Computed values

When Mg₂Zn₅O₇ (R3m, #160) is calculated with GGA-PBEsol, the bulk modulus is 137 GPa. When Cu₂HgIn₂Se₄S (Cm, #8) is calculated with GGA-PBEsol, the bulk modulus is 62 GPa. When ZrRuNiIn (F4̄3m, #216) is calculated with MACE-MPA-0 (machine-learned potential), the bulk modulus is 147 GPa. When Rb₂NaAuO (P4/mmm, #123) is calculated with SOGGA11, the bulk modulus is 9 GPa. We ran GGA-PBEsol on CsCu3SSe (P3m1) and found that its bulk modulus is 19 GPa. When LaInN (P4/nmm, #129) is calculated with MACE-MPA-0 (machine-learned potential), the bulk modulus is 35 GPa. We ran MACE-MPA-0+D3(BJ) (machine-learned potential) on SrScPO (Pmc2₁, #26) and found that its bulk modulus is 65 GPa. When SrSnSO6 (P312) is calculated with PET-OMat-S (machine-learned potential), the bulk modulus is 103 GPa. We ran GGA-PBEsol on ordered Ga₀.₄Al₀.₆N (Imm2, #44) and found that its bulk modulus is 197 GPa. When Ta2V3C2N3 (P-6m2) is calculated with GGA-PBEsol, the bulk modulus is 327 GPa. When half-Heusler HfPtGe is calculated with PET-MAD-S 1.6 (machine-learned potential), the bulk modulus is 154 GPa. When MgLaAlPb₂ (P3m1, #156) is calculated with PET-OMat-S (machine-learned potential), the bulk modulus is 44 GPa. We ran Stillinger-Weber (force field) on CdZn₂S₂Te (P3m1, #156) and found that its bulk modulus is 83 GPa. When IrCuZnSn (I4̄m2, #119) is calculated with HSE, the bulk modulus is 162 GPa. When Ag₄SnSb (P4mm, #99) is calculated with MACE-MPA-0 (machine-learned potential), the bulk modulus is 59 GPa. We ran MACE-MPA-0+D3(BJ) (machine-learned potential) on GeBiSe₃ (P3̄1m, #162) and found that its bulk modulus is 30 GPa. We ran PET-MAD-S 1.6 (machine-learned potential) on CsRbAuF6 (Cm) and found that its bulk modulus is 26 GPa. We ran GGA-PBEsol on NiZnSi (Pmmm, #47) and found that its bulk modulus is 137 GPa. When Ga₂GeS (I4̄2d, #122) is calculated with MACE-MPA-0 (machine-learned potential), the bulk modulus is 57 GPa. When CsNaCdS₂ (P3m1, #156) is calculated with GGA-PBEsol, the bulk modulus is 31 GPa. We ran PET-OMat-S (machine-learned potential) on NiAu₂Zn (P4mm, #99) and found that its bulk modulus is 135 GPa. When FrScSe₂ (P6₃/mmc, #194) is calculated with HSE, the bulk modulus is 41 GPa. When Ba₂AuN (R3m, #160) is calculated with PET-OMAD-S (machine-learned potential), the bulk modulus is 40 GPa. When ordered Mg₀.₂₅Cd₀.₂₅Zn₀.₅S₀.₇₅Se₀.₂₅ (Cm, #8) is calculated with GGA-PBEsol, the bulk modulus is 65 GPa.